{"compound": "cleavage of bromine from surface-bound SiBr2, with SiBr and Br both staying adsorbed, on C54-TiSi2(111) terminated by silicon", "method": "RPBE//rev-vdW-DF2", "remark": "not checked against measurements", "surface reaction energy ΔE, each adsorbate in its own cell [eV]": 0.07}